Simulation summary

- non-crystalline In2O3, O atom (bonded to 4 In at 2.05 to 2.31 Å), defect-free quenched configuration #3: DFT (r2SCAN) (remark: such values missed their lab check; a learned potential made the glass) ¹⁷O quadrupole coupling constant (C_Q) 2.37 MHz, quadrupolar asymmetry 0.74
- amorphous In-Ga-Zn-O (In:Ga:Zn = 2:1:1), O atom (bonded to 1 In and 3 Zn; to 1 In and 4 Zn without the defect; 3.70 Å from the defect) at interstitial H (charge -1; as a hydroxyl; nearest metals In at 2.5 Å, Zn at 2.6 Å, Ga at 2.6 Å, In at 2.6 Å and In at 3.0 Å): LAK on r²SCAN geometries (remark: such values missed their lab check; a learned potential made the glass; it may ionize in a larger cell; metals trap two of the electrons, and in HSE06 such forms are almost never as stable as charge +1; includes a lasting rearrangement of the glass) ¹⁷O quadrupole coupling constant (C_Q) 1.82 MHz
- non-crystalline Ga2O3, O atom (bonded to 3 Ga; 2.64 Å from the defect) at interstitial H (charge -1; as H on metal; nearest metals Ga at 1.5 Å, Ga at 3.0 Å, Ga at 3.1 Å, Ga at 3.1 Å and Ga at 3.2 Å): HSE06 on r²SCAN geometries (remark: such values missed their lab check; a learned potential made the glass; usually not the lowest form at this charge) ¹⁷O quadrupole coupling constant (C_Q) 6.53 MHz
- non-crystalline InGaZnO4, O atom (bonded to 2 In and 1 Zn; 2.95 Å from the defect) at an O vacancy holding one H (charge +1; as H on metal; the missing O was bonded to 1 In, 1 Ga and 2 Zn; nearest metals Ga at 2.0 Å, Zn at 2.2 Å, Zn at 2.4 Å, In at 3.0 Å and Ga at 3.1 Å): DFT (r2SCAN) (remark: such values missed their lab check; a learned potential made the glass) ¹⁷O quadrupole coupling constant (C_Q) 5.25 MHz, quadrupolar asymmetry 0.86
- amorphous In-Ga-Zn-O (In:Ga:Zn = 3:1:2), O atom (bonded to 4 In at 2.05 to 2.56 Å), defect-free quenched configuration #3: LAK on r²SCAN geometries (remark: such values missed their lab check; a learned potential made the glass) ¹⁷O quadrupole coupling constant (C_Q) -2.50 MHz
- amorphous In-Zn mixed oxide with a molar In-to-Zn ratio of 1:1, O atom (bonded to 2 In and 1 Zn; 2.84 Å from the defect) at interstitial H (charge -1; as H on metal; nearest metals Zn at 1.7 Å, In at 1.8 Å, In at 3.1 Å, Zn at 3.1 Å and In at 3.3 Å): DFT (r2SCAN) (remark: such values missed their lab check; a learned potential made the glass; usually not the lowest form at this charge; includes a lasting rearrangement of the glass) ¹⁷O quadrupole coupling constant (C_Q) 5.58 MHz, quadrupolar asymmetry 0.66
- amorphous In-Ga-Zn-O (In:Ga:Zn = 2:1:2), O atom (bonded to 3 In and 1 Zn; 2.64 Å from the defect) at an O vacancy holding one H (charge +1; as H on metal; the missing O was bonded to 3 In and 1 Ga; nearest metals Ga at 1.8 Å, In at 2.4 Å, In at 2.5 Å, In at 2.5 Å and Ga at 3.6 Å): DFT (r2SCAN) (remark: such values missed their lab check; a learned potential made the glass) ¹⁷O quadrupole coupling constant (C_Q) -1.84 MHz, quadrupolar asymmetry 0.63
- amorphous Ga-Zn mixed oxide with a molar Ga-to-Zn ratio of 5:1, O atom (bonded to 3 Ga at 1.85 to 1.96 Å), defect-free quenched configuration #2: r²SCAN with semicore states (remark: such values missed their lab check; a learned potential made the glass) ¹⁷O quadrupole coupling constant (C_Q) 5.67 MHz
- amorphous In-Ga-Zn-O (In:Ga:Zn = 5:1:6), O atom (bonded to 2 In and 1 Ga; 3.86 Å from the defect) at an O vacancy holding one H (charge -1; as H on metal; the missing O was bonded to 1 In, 1 Ga and 1 Zn; nearest metals Ga at 1.8 Å, Zn at 2.1 Å, In at 2.7 Å, In at 3.0 Å and Zn at 3.0 Å): HSE06 on r²SCAN geometries (remark: such values missed their lab check; a learned potential made the glass; it may ionize in a larger cell; metals trap two of the electrons, and in HSE06 such forms are almost never as stable as charge +1; includes a lasting rearrangement of the glass) ¹⁷O quadrupole coupling constant (C_Q) 4.99 MHz
- amorphous In-Ga-Zn-O (In:Ga:Zn = 3:2:1), O atom (bonded to 2 In, 1 Ga and 1 Zn at 2.03 to 2.24 Å), defect-free quenched configuration #2: LAK on r²SCAN geometries (remark: such values missed their lab check; a learned potential made the glass) ¹⁷O quadrupole coupling constant (C_Q) 2.80 MHz
- amorphous In-Ga-Zn oxide (In:Ga:Zn = 1:1:2), O atom (bonded to 1 Ga and 2 Zn at 1.80 to 1.97 Å), defect-free, quenched sample 1: r²SCAN with semicore states (remark: such values missed their lab check; a learned potential made the glass) ¹⁷O quadrupole coupling constant (C_Q) 3.31 MHz
- amorphous In-Ga-Zn-O (In:Ga:Zn = 1:1:4), O atom (bonded to 1 Ga and 3 Zn; 3.19 Å from the defect) at an O vacancy (charge 0; the missing O was bonded to 1 Ga and 2 Zn; nearest metals Zn at 1.5 Å, Ga at 1.6 Å, Zn at 1.8 Å, Zn at 3.4 Å and In at 3.6 Å): DFT (r2SCAN) (remark: such values missed their lab check; a learned potential made the glass) ¹⁷O quadrupole coupling constant (C_Q) 2.34 MHz, quadrupolar asymmetry 0.31